DFT results

[DFT (LDA)] La2Fe4AsPN2 in Amm2 (remark: doubtful: it includes the strain energy of another functional's geometry): E_f = -0.84 eV per atom